Formula & Space group & Method & Mean Bader basin volume (Ag) [Å³] & Mean Bader basin volume (Ba) [Å³] & Mean Bader basin volume (Pd) [Å³] & Mean Bader basin volume (F) [Å³] \\
\hline
BaAg2PdF6 & C2/m & r²SCAN & 18.7 & 23.7 & 18.7 & 13.4 \\